Simulation summary

LaHfSbO6 [P-1] / r²SCAN+rVV10 / calculated band gap 4.17 eV
niobium nitride [P-62m, no. 189], (11-21) surface plane / r²SCAN / surface energy 2.72 J/m²
Be3SiB2 [P4_2/nmc, no. 137] / r²SCAN / volume 8.6 Å³ per atom
BaLa2Mn3N6 [C2, no. 5] / r²SCAN (remark: the crystal is unstable) / energy to give off N2 0.85 eV per molecule
PdPtAl4 [P4/mmm, no. 123] / r²SCAN / density 6.61 g/cm³ / energy above competing phases 25 meV/atom / cohesive energy 4.82 eV/atom / states at Fermi level 0.37 per eV per atom
Gd3O4 [P2_1/c, no. 14] / r²SCAN / largest atomic moment 6.89 μB / magnetisation 0.17 T / lead of parallel spins over the best other order -30 meV per magnetic atom
InNbWN4 [R3, no. 146] / r²SCAN / energy of formation -0.44 eV per atom
BeB4O6(OH)2 [P2_1, no. 4], (001) surface plane / r²SCAN / surface energy 0.79 J/m²
Mg2Sc2Ti5V6N15 [C2/m, no. 12] / r²SCAN / net moment 0.00 μB per atom
zinc-blende boron phosphide / the RPA on formation and cohesion (on r²SCAN's orbitals) / formation energy by the RPA -0.52 eV per atom / cohesive energy by the RPA 4.98 eV per atom [experiment: formation enthalpy = -27.6 kcal/mol (cubic, 298 K), cohesive energy = 984 kJ/mol (heats of formation)]
Ba2TiSiP4 [C2, no. 5] / r²SCAN / volume 26.3 Å³ per atom
LiGeBO3 [Cc] / HSE / calculated least direct gap 3.69 eV